Computed values

| formula | space group | system | functional | remark | result |
|---|---|---|---|---|---|
| TcCaF6 | Fm-3m | - | DFT (PBEsol) | doubtful: the average over energy may be far from the value at the Fermi level itself, and can even change the other way | density of states within about 0.4 eV of the Fermi level 1.026 states/eV per atom |
| Ni3RhFe4 | Pmma | iridium dopant on a rhodium site (Ir_Rh), 1 out of 4 | r2SCAN meta-GGA | - | density of states within about 0.4 eV of the Fermi level 0.772 states/eV per atom; spin polarisation near the Fermi level -60.37 %; net spin moment of the cell 58.84 μB; largest spin moment on one atom 3.123 μB |
| Hf3Si | Pm-3n | scandium dopant on a hafnium site (Sc_Hf), 1 out of 24 | DFT (PBEsol) | - | density of states within about 0.4 eV of the Fermi level 1.064 states/eV per atom |
| Ag17InTe12 | C2 | - | DFT (PBEsol) | - | density of states within about 0.4 eV of the Fermi level 0.390 states/eV per atom |
| NiV | P4/nmm | neutral vanadium vacancy (Vac_V), 32 atoms/cell | r2SCAN+rVV10 | - | density of states within about 0.4 eV of the Fermi level 0.883 states/eV per atom |
| AlMo2Nb2C3 | P6_3/mmc | phosphorus dopant on a carbon site (P_C) (next to 3 Mo and 3 Nb), 4.17% P doping | MS-B86bl | - | density of states within about 0.4 eV of the Fermi level 0.473 states/eV per atom |
| Mo2Se3Te | P-1 | - | OFR2 | - | density of states within about 0.4 eV of the Fermi level 0.303 states/eV per atom |
| Mg14AgIn | P4/mmm | neutral N interstitial, 32-atom cell | DFT (PBEsol) | - | density of states within about 0.4 eV of the Fermi level 0.402 states/eV per atom |
| Mg2Sc2Au3Zn | P-4m2 | neutral Au vacancy (site 3 of 3), 32-atom cell | HSE06 hybrid DFT | - | density of states within about 0.4 eV of the Fermi level 0.424 states/eV per atom |
| SnTaK2O6 | Fm-3m | antimony dopant on a tin site (Sb_Sn), 1 out of 4 | OFR2 | - | density of states within about 0.4 eV of the Fermi level 0.426 states/eV per atom |
| In4MnMgS8 | R3m | gallium dopant on an indium site (Ga_In) (4-fold site), 1 out of 8 | r2SCAN meta-GGA | not the ground state | density of states within about 0.4 eV of the Fermi level 0.079 states/eV per atom; spin polarisation near the Fermi level 94.38 %; net spin moment of the cell 9.988 μB; largest spin moment on one atom 4.375 μB |
| Nb4IrPd3Si4 | Pm | neutral Pd-on-Nb antisite (site 2 of 4), 24-atom cell | HSE12s | - | density of states within about 0.4 eV of the Fermi level 0.391 states/eV per atom |
| La3PdCu3 | Imm2 | - | DFT (PBEsol) | - | density of states within about 0.4 eV of the Fermi level 0.848 states/eV per atom |
| rock-salt ScN | Fm-3m | neutral nitrogen vacancy (V_N), 32 atoms/cell | r2SCAN meta-GGA | - | density of states within about 0.4 eV of the Fermi level 0.104 states/eV per atom |
| W5Nb3 | Im-3m | neutral carbon interstitial defect (C_i), 32 atoms/cell | r2SCAN+D3(BJ) | - | density of states within about 0.4 eV of the Fermi level 0.461 states/eV per atom |
| IrCa6Sr2 | Fm-3m | lanthanum dopant on a calcium site (La_Ca), 1 out of 24 | r2SCAN meta-GGA | - | density of states within about 0.4 eV of the Fermi level 0.881 states/eV per atom |
| In5CoDy | P4/mmm | magnesium dopant on an indium site (Mg_In) (12-fold site), 1 out of 20 | r2SCAN meta-GGA | - | density of states within about 0.4 eV of the Fermi level 0.676 states/eV per atom; spin polarisation near the Fermi level -41.95 %; net spin moment of the cell 18.71 μB; largest spin moment on one atom 4.709 μB |
| Al2AgSc2 | P4/mbm | platinum dopant on a silver site (Pt_Ag), 1 out of 6 | HSE06 hybrid DFT | - | density of states within about 0.4 eV of the Fermi level 0.516 states/eV per atom |
| Al2CuAu4Mg | R-3m | neutral magnesium vacancy (V_Mg), 32 atoms/cell | HSEsol | - | density of states within about 0.4 eV of the Fermi level 0.242 states/eV per atom |
| WTaS3Se | P1 | - | r2SCAN meta-GGA | - | density of states within about 0.4 eV of the Fermi level 0.412 states/eV per atom |
| Fe3Ge | Pm-3m | palladium dopant on a germanium site (Pd_Ge), 1 out of 8 | DFT-LDA | - | density of states within about 0.4 eV of the Fermi level 0.876 states/eV per atom; spin polarisation near the Fermi level -46.47 %; largest spin moment on one atom 2.252 μB |
| Zr2Ir2Cu2AlGa | P-4m2 | - | DFT (PBEsol) | - | density of states within about 0.4 eV of the Fermi level 0.610 states/eV per atom; energy of mixing from ZrIrCuAl and ZrIrCuGa in the F-43m structure -1.183 meV/atom |
| Fe2Se2S | C2 | - | r2SCAN meta-GGA | - | density of states within about 0.4 eV of the Fermi level 0.746 states/eV per atom; energy of mixing from Fe2Se3 and Fe2S3 in the R-3c structure 15.04 meV/atom |
| VW2Se6 | Cm | - | vdW-DF2 | - | density of states within about 0.4 eV of the Fermi level 0.408 states/eV per atom |